Computed values

formula & space group & theory & result \\
\hline
orthorhombic AgCs2Cl2F2 & Cmce, No. 64 & r²SCAN+rVV10 & F 2p orbital occupancy per atom 5.7; occupied F 2p band centre relative to the VBM -2.80 eV \\
orthorhombic ZnCa2O3 & Immm, No. 71 & r2SCAN meta-GGA & elastic constant C11 257 GPa; elastic constant C12 78.7 GPa; elastic constant C13 79.1 GPa; elastic constant C22 221 GPa; elastic constant C23 76.4 GPa; elastic constant C33 245 GPa \\
orthorhombic PbRbPS4 & P2_12_12_1, No. 19 & r²SCAN+rVV10 & pressure coefficient of the band gap dE_g/dP -57.2 meV/GPa; calculated derivative of the band gap with respect to ln V 1.12 eV; K 19.5 GPa \\
Tl5InCl6 & C2/m & r²SCAN+rVV10 & energy separation between the two highest valence bands 0.64 eV \\
monoclinic AgAsBr4 & C2/c, No. 15 & r²SCAN + SOC & VB spin splitting 0.00 meV; spin-splitting parameter α of the valence band 0.00 eV Å; conduction band spin-splitting energy 0.00 meV; linear spin-splitting coefficient of the conduction band 0.00 eV Å \\
hexagonal Ti5Si3O & P6_3/mcm, No. 193 & r2SCAN meta-GGA & density of states at the Fermi level 0.53 per eV per atom \\
orthorhombic Gd2BaS4 & Pnma, No. 62 & r²SCAN+rVV10 & mean Bader charge on barium atoms 1.48 e; mean Bader charge on gadolinium atoms 1.94 e; mean Bader charge on sulfur atoms -1.34 e \\
cubic SnZnCaSr & F-43m, No. 216 & r2SCAN meta-GGA & volume-normalized absorption cross section of a small nanosphere in water (400–700 nm) 21 μm²/μm³; volume-normalized absorption cross section of a small nanosphere in water (700–1350 nm) 5.3 μm²/μm³ \\